Calculated properties

The reaction PH3(g) → PH2* + H* (dissociative adsorption; PH2 goes to the Ga atom and H to the As atom) at a threefold atom at the trench's edge and the dimer atom that it bears (bare Ga and bare As) on clean GaAs(001)-(2×4)β2 (cell cross-section 2.55 nm² parallel to the surface) was studied in transition-state theory on HSE06-D3(BJ)//r2SCAN+rVV10 (remark: r2SCAN+rVV10 missed its lab check on barriers), where its base-10 logarithm of the per-site rate (s⁻¹, per free site) of barrier crossing from the gas at 1 Torr and 400 °C equals 0.0, its base-10 logarithm of the per-site rate (s⁻¹, per free site) of barrier crossing from the gas at 1 Torr and 550 °C equals 0.5, its base-10 logarithm of the per-site rate (s⁻¹, per free site) of barrier crossing from the gas at 1 Torr and 700 °C equals 0.9, its log10(k/s⁻¹) from the adsorbed state at 400 °C equals 3.5, its log10(k/s⁻¹) from the adsorbed state at 550 °C equals 5.1 and its log10(k/s⁻¹) from the adsorbed state at 700 °C equals 6.2. Within DD-PBE0, interstitial H in amorphous In-Ga-Zn oxide (In:Ga:Zn = 3:2:1) (174-atom sample no. 8, Fermi level at the conduction band minimum, against ½H2) (remark: a learned potential made the glass; not checked against measurements) is found to have an E$_{form}$ (q = +1, most stable site) of -0.61 eV and a most-stable-site formation energy (charge -1, only hydridic H counted at -1) of 0.05 eV. gaseous SrCl2 (name: strontium dichloride) was studied in ωB97X-D3(BJ), where its Sr partial atomic charge (Hirshfeld) equals 0.95 e and its Hirshfeld atomic charge of each Cl equals -0.47 e. Interstitial N in wurtzite GaN [P63mc] (charge +2, spin 1/2, about C1 symmetry, nucleus: Ga with 4 N at 1.88 to 2.05 Å, 2.7 Å from the atom with the most spin) was studied in HSE06, where its ⁶⁹Ga quadrupole coupling constant equals 70.5 MHz, its η$_{EFG}$ equals 0.11, its atomic spin population (Voronoi partitioning) equals 0.031 electrons, its s-orbital spin population in the atom's PAW sphere equals 0.004 electrons, its net p-electron spin within the atom's projector augmented-wave sphere equals 0.027 electrons and its atomic d spin population ρ$_{d}$ (PAW sphere) equals 0.009 electrons. Al–Sb oxidation by Br$_{2}$(aq) in AlSb modeled as the Al(OH)$_{2}$(H$_{2}$O)-SbH$_{2}$ cluster (one-step oxidation pathway at c$_{etchant}$ = 1 M, model with 3 additional explicit H₂O) was studied in PBE0-D3(BJ)/SMD//B3LYP-D4 (remark: this method missed its lab check; the change with temperature is unreliable; the metal has fewer neighbors than in many solids, so may react far more easily than its film; the metal may hold too few waters; ωB97M-V's barriers on metals are below measured ones), where its log10 of the Eyring rate constant per bond (s⁻¹) at 80 °C and 1 M etchant equals 6.6. Within r2SCAN+rVV10, the etch step (*Si)SiH3 + H(g) → *Si• + SiH4(g) (H• breaking the last Si-Si back bond) on Si(111) with a monolayer of H (one on each outermost Si atom) (computational cell spanning 1.15 nm² in the surface plane) is found to have a zero-point energy correction to the reaction energy from separated reactants to separated products of 0.17 eV. Within rev-vdW-DF2, an ordered monolayer of the thiol C11H24OS (R-SH → RS* + ½ H2, R = 11-hydroxyundecyl) on bare Co(0001) (4.76 molecules per nm², 1 per cell) (remark: this kind of calculation missed its lab check; such tilts were far too large) is found to have an angle between the chain axis and the surface normal of 37 °. Within RPBE//rev-vdW-DF2, the reaction Al(EtCp)(CH3)* → Al(EtCp)* + CH3* on Al-terminated RuAl(100) is found to have a barrier height from the adsorbed reactant to the transition state of 1.25 eV.